ordered In0.25Al0.75 [C2/m, monoclinic] was studied in SCAN, where its calculated E_g equals 0.00 eV.
Within PBEsol, ordered Ge0.9Si0.1 [I-4, tetragonal] is found to have an E_form of 0.00 eV atom⁻¹.